* C12H20Cl2ORuS [P-1]: r²SCAN+rVV10 shifted to the HSE06 gap energy at which direct absorption first reaches 1 per micrometre 3.67 eV, calculated E_onset − Eg 0.05 eV, energy at which direct absorption first reaches 10 per micrometre 4.97 eV, direct absorption coefficient at 589 nm 0.00 per μm, ideal solar cell efficiency for a 0.5 μm thick absorber with direct absorption only 0.6 %
* Sc3AlB4 [Pmmm]: r2SCAN meta-GGA average Bader volume per Sc atom 10.1 Å^3, average Bader volume per Al atom 19.1 Å^3, average Bader volume per B atom 12.0 Å^3
* Sc6PS5 [C2/m]: r2SCAN meta-GGA unscreened free-carrier plasma energy ħω_p 4.35 eV, lowest principal unscreened plasma frequency 3.79 eV, lowest plasmon energy ħω_pl 2.44 eV, transparency window width above the plasmon energy 0.00 eV, localized surface plasmon resonance quality factor −ε1/ε2 at 633 nm 1.5, αs (opaque sample) 37 %
* BaAu4Zn2 [I4/mmm]: r2SCAN meta-GGA Zn–Zn nearest-neighbor distance 2.73 Å, Au–Au nearest-neighbor distance 2.82 Å, shortest Ba–Au bond length 3.09 Å
* CaPd2P2 [P4/nmm]: r2SCAN meta-GGA reflectivity (450 nm) 32 %, reflectivity (550 nm) 56 %, reflectivity (633 nm) 66 %, reflectivity (650 nm) 68 %
* Ca3SiN [Pm-3m]: r2SCAN meta-GGA magnetisation μ0M 0.063 T, spin polarisation P(EF) -47 %
* YbCrTeO6 [P-31c]: r²SCAN+U shifted to the HSE06 gap refractive index in the long-wavelength limit 1.93, ε∞ 3.73, refractive index n (λ = 589 nm) 1.98, optical birefringence (λ → ∞) 0.074, birefringence at a wavelength of 589 nm 0.094, Abbe coefficient 22
* Cs2NpI5Br [I4mm]: r²SCAN+U net spin moment 0.00 μB/atom